Calculated properties

MN15-L gives P2S6Ti [R3, rhombohedral] an electron effective mass of 1.63 m_e.

HSE12s predicts that AuInNi2 [P4/mmm, tetragonal] (remark: without LO-TO splitting) has a highest zone-center phonon of 218 cm-1.

MACE-MPA-0 (machine-learned potential) predicts that Ca3NbO9Sn2 [P-3m1, trigonal] has a lowest optical phonon at the zone centre (negative if imaginary) of -188.9 cm⁻¹.

TPSS predicts that Al2Y [P6/mmm, hexagonal] (biaxial ε∥ = -2%, (0001) plane) has a volume of 20.4 Å³/atom.